| crystal | symmetry | system | functional | remark | work function [eV] | experiment |
|---|---|---|---|---|---|---|
| T′-La2CuO4(100) surface | I4/mmm | 9.9 Å thick film | r²SCAN | - | 4.2 | - |
| IrNiSi2 | - | (010) film, about 12 Å thick (on the ordered crystal's own axes) | r2SCAN+rVV10 | - | 4.8 | - |
| C54 TiSi2(001) surface | Fddd | 10.7 Å thick film | GGA-PBEsol | - | 3.8 | TiSi2 (Fddd): work function = 4.1 eV |
| rhombohedral ordered AlP0.5As0.5(11-20) surface | R-3m | 16.4 Å thick film | GGA-PBE | - | 4.7 | - |
| CdCl2 | - | In substituting for Cd in a sheet, 25% In | GGA-PBEsol | - | 5.0 | - |
| WMoGe2Si2 | P4mm | (110) surface, 7.0 Å film | r²SCAN | - | 4.3 | - |
| dhcp Pd(10-10) surface | P6_3/mmc | 7.1 Å thick film | GGA-PBEsol | - | 5.4 | Pd (fcc, Fm-3m): work function = 4.97 eV (photoelectric) |
| trigonal In2GaSeS3 | P3m1 | ultrathin sheet, 2L | r2SCAN+rVV10 | doubtful | 4.3 | - |
| Au | - | (110) film, about 9 Å thick | GGA-PBEsol | - | 5.1 | - |
| rhombohedral vanadium niobium carbide VNbC2(10-10) surface | R-3m | 3.6 Å thick film | GGA-PBE | - | 3.8 | - |
| orthorhombic ordered Ta0.6Nb0.4C(010) surface | Immm | 4.4 Å thick film | GGA-PBE | - | 3.5 | - |
| MnP-type PtGe(010) surface | Pnma | 7.4 Å thick film | SCAN | - | 4.9 | - |
| tetragonal SnSi2CGe2(100) surface | I-4m2 | 3.7 Å thick film | r²SCAN | doubtful | 4.1 | - |
| monoclinic PdNi intermetallic | C2/m | (100) surface plane, 8.7 Å thick film | GGA-PBE | - | 5.1 | - |
| cubic HgLi3 intermetallic | Fm-3m | (110) surface plane, 9.2 Å thick film | GGA-PBE | - | 3.3 | - |
| tetragonal ordered Sn0.5Ge0.5Te(110) surface | P4/mmm | 9.2 Å thick film | r²SCAN | doubtful | 4.0 | - |